With ωB97X-D3(BJ), we obtain for the transition state for the insertion reaction SiCl(CH₃)₃ + SiCl₂ → CH₃SiCl(CH₃)SiCl₂CH₃ in the gas phase (along the singlet reaction coordinate) an imag. freq. (abs. value) of 344 cm-1 and a Hirshfeld fragment charge (first reactant) of 0.07 e.
With transition-state theory on HSE06-D3(BJ)//r²SCAN+rVV10, we obtain for the reaction SiHCl3(g) → SiCl3* + H* (dissociative adsorption; SiCl3 goes to the Si atom and H to the Ge atom) at the two atoms of one dimer (bare Si and bare Ge) on otherwise hydrogen-terminated Si(001) 2x1 surface (surface supercell of 2.36 nm²) (remark: r2SCAN+rVV10 missed its lab check on barriers) a log10 of the rate constant in s⁻¹ from the adsorbed state at 800 °C of 9.3 and a log10 of the rate constant in s⁻¹ from the adsorbed state at 1000 °C of 9.7.